Calculated properties

With rev-vdW-DF2//r2SCAN+rVV10, we obtain for the reaction [C6H6N]* + MoCl5 → Cl* + [C6H6N]MoCl4 at a full inhibitor layer of aniline (bound by aniline → C6H6N* + H*; 4.5 per nm²) on bare C54-TiSi2(001) (1.57 nm² cell) (remark: not checked against measurements; from a constrained structure, not a true saddle; the slab has a lower form) a transition-state energy (relative to the separated reactants) of 1.24 eV.

With r2SCAN+rVV10, we obtain for the reaction [C5H4N]* + Mo(PhEt)2 → [C5H4N]Mo(PhEt)* + PhEt (Mo(PhEt)2 = bis(ethylbenzene)molybdenum) at a full inhibitor layer of pyridine (bound by pyridine → C5H4N* + ½ H2; 4.5 per nm²) on clean TiN(100) surface (1.78 nm² cell) (remark: not checked against measurements; a structure isn't fully relaxed; from a constrained structure, not a true saddle) a transition-state energy (relative to the separated reactants) of 5.40 eV.

Calculations on the reaction [C6H4N3]* + Ru(tmm)(CO)3 → [C6H4N3]Ru(tmm)(CO)2* + CO (Ru(tmm)(CO)3 = tricarbonyl(trimethylenemethane)ruthenium) at a full inhibitor layer of benzotriazole (bound by benzotriazole + OH* → C6H4N3* + H2O; 2.1 per nm²), less one molecule per cell, on a-SiO₂ with an OH site density of 4.1 sites/nm² (1.45 nm² cell) with HSE06-D3(BJ)//r2SCAN+rVV10 (remark: not checked against measurements; a lower path may exist; an unconfirmed saddle; one patch of a glass that a learned potential made; the reference layer relaxed to a lower form; the slab has a lower form) yield a transition-state energy (relative to the separated reactants) of 1.37 eV and an activation barrier (from the adsorbed state) of 2.15 eV.

With rev-vdW-DF2//r2SCAN+rVV10, we obtain for the reaction RuCpEt(CO)2 → Ru(C5H5)Et(CO)* + CO* (RuCpEt(CO)2 = dicarbonyl(cyclopentadienyl)(ethyl)ruthenium) at a full inhibitor layer of butanethiol (bound by BuSH → C4H9S* + ½ H2; 5.7 per nm²), less one molecule per cell, on clean ruthenium (0001) surface (1.57 nm² cell) (remark: not checked against measurements; the inhibitors move aside, over an unknown barrier; the top may be a constrained point on the way into the layer) a transition-state energy (relative to the separated reactants) of 1.18 eV and a shift of the transition-state energy by the inhibitor (inhibited less uninhibited surface, each at its best site) of 3.83 eV.